PBEsol on HSE06 geometries run on zinc-blende SiGe in F-43m, Cd-for-Si substitution, an ordered alloy, charge 0, spin 1, about C3v symmetry (remark: the ground state is unsure; probably depends on the cell's size) finished: total net spin on cadmium atoms = 0.14 electrons, total net spin on germanium atoms = 1.14 electrons, total net spin on silicon atoms = 0.72 electrons